compound & symmetry & case & theory & remark & result \\
\hline
free-standing (001) slab of polar orthorhombic (Pca21) HfO$_2$ with 8 cation layers & - & polar c axis, F⁻ adsorption on the positive face and F-for-O substitution on the negative face, 1 of each per 26 Å² surface cell & one-shot HSE06 on r2SCAN+rVV10 orbitals and geometries & this method missed its lab check; the k-mesh can miss a band edge & ionisation energy from the bulk band edge (polarisation's positive face) 7.60 eV; bulk-referenced IP on the negative side of the polarization 8.37 eV \\
1.3×10²¹ cm⁻³ Bi-doped SiC (polytype 4H, P63mc, Si-site dopant fraction 2.78%) & - & periodically repeated neutral dopants, k site coordinated by 4 C, r2SCAN lattice constants of the pristine host, site symmetry 3m, no SOC & LAK on r2SCAN geometries & not checked against measurements; another form is close in energy, and other methods may prefer it; its carriers are neither clearly free nor bound & mean energy of the Bi s level in the conduction band (above the valence band edge) 2.99 eV; bottom of the Bi s level in the conduction band (above the valence band edge) 2.73 eV; top of the Bi s level in the conduction band (above the valence band edge) 3.38 eV; filling of the Bi s level in the conduction band 49 %; share on Bi of the Bi s level in the conduction band 30 % \\
wurtzite AlN with B on 4.17% of the cation sites and Gd on 4.17% of the cation sites & - & stress-free, one quasi-random Al44B2Gd2N48 cell & r2SCAN & - & v$_L$ along c at constant D 10.40 km s⁻¹ \\
electron-impact fragmentation of TaBr$_5$ gas into the cation TaBr$_4$⁺ and the atomic anion Br⁻ & - & - & r2SCAN-D4//ωB97X-D3(BJ) & not checked against measurements & thermochemical threshold at 0 K 6.43 eV \\
Td-TaIrTe$_4$ & - & r2SCAN-relaxed structure, a < b < c & LAK + Boltzmann transport with a constant mean free path & the same calculation in r2SCAN missed its lab check; without dispersion, so weakly bound layers or chains may lie too far apart; its Fermi surface is small, so slight doping could change this greatly; a component's sign depends on the scattering that is assumed; so anisotropic that a polycrystal's value can lie far from the mean; numerically unsure, as it hardly conducts in one direction & normal Hall coefficient at 295 K (low field along a, negative for n-type conduction) 692 ×10⁻¹⁰ m³/C; ordinary R$_H$ (B ∥ b, B → 0, 295 K) 120 ×10⁻¹⁰ m³/C; normal Hall coefficient at 295 K in a weak magnetic field parallel to c (negative for n-type conduction) -194 ×10⁻¹⁰ m³/C; directionally averaged low-field Hall coefficient R$_0$ at T = 295 K 206 ×10⁻¹⁰ m³/C \\
cyclic C(CH(CH$_3$)$_2$)CHCHC(CH$_2$)CHCH adsorbed on Ru(0001) & - & - & rev-vdW-DF2 & - & d(C_ads–Ru_surf), shortest 2.14 angstrom; r$_{max}$(C–C), adsorbate-internal bonds 1.54 angstrom \\
Pca2₁ HfO$_2$ with 3.12% Sr on cation sites, compensated by vacancies on 1.56% of O sites & - & unstressed, one Hf$_{31}$SrO$_{63}$ SQS, uniform polarization inversion, polar → tetragonal → reversed polar & r2SCAN & not checked against measurements & polarization reversal barrier 75.0 meV per formula unit; energy of the switched state relative to the initial state, with the dopant sites unchanged 28.1 meV per formula unit; P$_s$ along c (ΔP/2) 47.4 μC/cm2 \\
amorphous SiO$_2$ with an amorphous ZrO$_2$ overlayer & - & mean line of the regular Si atoms inside the amorphous SiO2 in a stack & PBEsol on HSE06 geometries & one small model of the interface; the frozen core made Si's shifts 12% too large in test molecules & 1σ site-to-site variation in initial-state ΔBE(Si 2p) 0.19 eV \\
Lu$_2$Ir$_3$Si$_5$ & #72 & after r2SCAN structural relaxation, unit cell with c < a < b & LAK & - & a-axis ρ₀λ figure of merit in the constant-mean-free-path approximation 34.2 ×10⁻¹⁶ Ω m²; resistivity–mean free path product for transport along b, constant-λ approximation 30.8 ×10⁻¹⁶ Ω m²; resistivity–mean free path product for transport along c, constant-λ approximation 24.0 ×10⁻¹⁶ Ω m²; product of bulk resistivity and electron mean free path ρ$_{0λ}$ (constant λ, conductivity averaged over directions) 29.0 ×10⁻¹⁶ Ω m² \\
Si2N2O & Cmc21 & vacancy of O next to a vacancy of O, charge -1, spin 1/2, about Cs symmetry, nucleus: Si with 1 O at 1.64 Å and 3 N at 1.72 to 1.74 Å, 3.07 Å from the atom with the most spin, mean of 2 alike & HSE06 & the isotropic part lacks core polarization & smallest-magnitude principal value of the ²⁹Si hyperfine tensor -14.8 MHz; intermediate-magnitude principal value of the ²⁹Si hyperfine tensor -14.9 MHz; largest-magnitude principal value of the ²⁹Si hyperfine tensor -16.8 MHz \\
a-In–Ga–Zn–O with cation ratio In:Ga:Zn = 3:1:1 & - & In atom (bonded to 5 O and 1 H; to 5 O without the defect; 2.17 Å from the defect) at interstitial H (charge -1; as H on metal; nearest metals In at 1.8 Å, In at 2.2 Å, Ga at 2.9 Å, In at 3.0 Å and Zn at 3.7 Å) & r2SCAN & not checked against measurements; a learned potential made the glass; usually not the lowest form at this charge; includes a lasting rearrangement of the glass; without the cell's charged background, about 0.2 eV higher per unit of positive charge; with the core hole its sign may differ & initial-state contribution to the In 1s binding energy shift from the average over In atoms in the defect-free film 0.09 eV; initial-state indium 1s core-electron binding energy minus that of the same atom without the defect -0.16 eV \\
a-In–Ga–Zn–O with cation ratio In:Ga:Zn = 4:1:1 & - & O atom (bonded to 3 In; 3.52 Å from the defect) at an O vacancy (charge 0; the missing O was bonded to 3 In; nearest metals In at 1.5 Å, In at 1.9 Å, In at 2.9 Å, In at 3.5 Å and In at 3.7 Å) & r2SCAN & not checked against measurements; a learned potential made the glass; the structure isn't a minimum in HSE06; with the core hole its sign may differ & initial-state contribution to the O 1s binding energy shift from the average over O atoms in the defect-free film -0.46 eV; initial-state oxygen 1s core-electron binding energy minus that of the same atom without the defect -0.06 eV \\
reaction MoCp(CO)2(NO)* + H* → Mo(CO)2(NO)* + CpH* on Mo(110) & - & - & harmonic transition-state theory on RPBE//rev-vdW-DF2 & only an estimate, as no saddle converged & log10 of the forward rate constant in s⁻¹ at 200 °C, per site at unit coverages -29.2; log10 of the forward rate constant in s⁻¹ at 300 °C, per site at unit coverages -21.6; log10 of the forward rate constant in s⁻¹ at 400 °C, per site at unit coverages -16.3; log10 of the backward rate constant in site⁻¹ s⁻¹ at 300 °C and unit coverages -12.1 \\
Si & #227 & Cu_i at the 90° Shockley partial, Burgers vector 1/6⟨112⟩, line along ⟨110⟩, glide plane (111), core structure: glide set, with the double-period reconstruction, one defect per 15.4 Å of line & r2SCAN & not checked against measurements & ε(+1/0) − E$_{VBM}$ in the bulk 0.66 eV \\
Rh(111) + adatom & - & reaction Rh(hfac)* + Hhfac(g) → Rh(hfac)2* + 0.5 H2(g) at the added Rh atom (originally bonded to 3 Rh), cell area 1.55 nm² & r2SCAN+rVV10 & not checked against measurements; crowded by its periodic images; its electronic state is in doubt; r2SCAN+rVV10's magnetism here may be an artefact & energy of reaction for ligand uptake -3.03 eV \\
monolayer MoS$_2$ capped with amorphous HfO$_2$ & - & O atom (bonded to 4 Hf at 2.09 to 2.71 Å; 2.7 Å from the defect's centre; 3.4 Å into the amorphous HfO2 from the interface) at an O dangling bond (backed by one Hf) (charge -1; 2.0 Å into the amorphous HfO2 from the interface) in a stack & HSE06 on HSE06+D3(BJ) geometries & one small model of the interface & ground-state intrinsic atomic orbital charge q$_{IAO}$ of O -0.80 e \\